[PBEsol+D3(BJ)] SrCaH₄ (Pmn2₁) (remark: doubtful: it includes the strain energy of another functional's geometry): E_form = -0.7 eV atom⁻¹
[GGA-PBEsol] LaMnAg₂ (P4/mmm): E_form = 0.1 eV atom⁻¹
[r²SCAN] MgZnSe₂ (Cm): E_form = -1.1 eV atom⁻¹
[DFT-LDA] Cs₅SeCl₃ (P-62m): E_form = -1.6 eV atom⁻¹
[GGA-PBE] La₂MnAl₈ (P4/mmm): E_form = -0.3 eV atom⁻¹
[PET-OMAD-S (machine-learned potential)] BaCaSi₄ (P2/m): E_form = -0.4 eV atom⁻¹
[MACE-MPA-0 (machine-learned potential)] SnSSe (P-3m1) (remark: doubtful: it includes the strain energy of another functional's geometry): E_form = -0.1 eV atom⁻¹
[rSCAN] AlNbC₂ (P3m1) (remark: doubtful: it includes the strain energy of another functional's geometry): E_form = -0.1 eV atom⁻¹